First-principles data

crystal, space group, method, energy relative to the P-62m order with 67% unlike pairs [meV/atom]
Ca3Ag3AsP2, P3, r2SCAN+D3(BJ)-ATM, 1.809